DFT (r2SCAN) gives TiCu5 (Cmmm) a lowest optical-branch frequency at the BZ center (negative for an imaginary mode) of 142.7 cm^-1.
Measurements on unstrained SiO2 (tridymite, Cc) find a refractive index of 1.47 (at 589 nm, average over directions). Measurements on unstrained SiO2 (α-quartz, P3121) find an electronic permittivity of 2.4. r2SCAN+D4 gives SiO2 (#9) (+1.6% (010) biaxial strain) a lowest optical-branch frequency at the BZ center (negative for an imaginary mode) of 44.89 cm^-1, a direction-averaged optical dielectric constant of 2.138 and a direction-averaged n(0) of 1.462.
DFT (r2SCAN) predicts that In2Sr2O5 (#12) has a lowest optical-branch frequency at the BZ center (negative for an imaginary mode) of 104.3 cm^-1, an isotropic average of the lattice thermal conductivity tensor at 300 K of 5.836 W m-1 K-1 and an average lattice thermal conductivity of the isotopically pure crystal at 300 K of 5.842 W m-1 K-1.
DFT-PBEsol predicts that ZnCdMg2O4 (#115) has a lowest optical-branch frequency at the BZ center (negative for an imaginary mode) of 76.20 cm^-1, a direction-averaged optical dielectric constant of 4.192 and a direction-averaged n(0) of 2.047.
DFT-PBEsol gives PtRhTi2Si2 (#187) a lowest optical-branch frequency at the BZ center (negative for an imaginary mode) of 77.71 cm^-1.
SevenNet-0+D3(BJ) (machine-learned potential) predicts that wolframite NbInO4 has a lowest optical-branch frequency at the BZ center (negative for an imaginary mode) of 104.5 cm^-1.
hybrid DFT (HSE06) predicts that Zr2CaTeO8 (#65) (+3% biaxial strain parallel to (001), zero out-of-plane strain) has a lowest optical-branch frequency at the BZ center (negative for an imaginary mode) of 85.36 cm^-1.
SevenNet-0 (machine-learned potential) predicts that Pb3GaHf2 (#115) (under an applied pressure of 3 GPa) has a lowest optical-branch frequency at the BZ center (negative for an imaginary mode) of 30.60 cm^-1.
PET-OMAD-S (machine-learned potential) predicts that ordered Sn0.5Ge1.5C (#156) has a lowest optical-branch frequency at the BZ center (negative for an imaginary mode) of 75.54 cm^-1.
DFT-PBEsol predicts that Li3PSe3S (Cm) has a lowest optical-branch frequency at the BZ center (negative for an imaginary mode) of 51.61 cm^-1, a direction-averaged optical dielectric constant of 5.181 and a direction-averaged n(0) of 2.276.
DFT (r2SCAN) predicts that LaTaN2Se (P4mm) has a lowest optical-branch frequency at the BZ center (negative for an imaginary mode) of 87.40 cm^-1, an isotropic average of the lattice thermal conductivity tensor at 300 K of 10.67 W m-1 K-1, a κ_lat ⊥ c at 300 K of 13.92 W m-1 K-1, a κL along the c axis at 300 K of 4.159 W m-1 K-1 and an average lattice thermal conductivity of the isotopically pure crystal at 300 K of 10.80 W m-1 K-1.
MACE-MPA-0 (machine-learned potential) gives CdGeP2 chalcopyrite (-3% biaxial strain parallel to (110), zero out-of-plane strain) a lowest optical-branch frequency at the BZ center (negative for an imaginary mode) of 46.96 cm^-1.